Janus monolayer NbOClBr of NbOI<sub>2</sub> type with Cl on top and Br on the bottom (P2 structure, lowest found in a 1×1 supercell, polar-phase lattice parameters) was studied in r2SCAN+rVV10 (remark: not checked against measurements; only roughly relaxed, and may have returned to the polar or another known form), where its total energy with respect to the polar structure equals 8 meV per 8-atom cell, its magnitude of ΔV across it equals 0.44 V and its thickness d (outermost atomic plane to outermost atomic plane) equals 4.06 Å.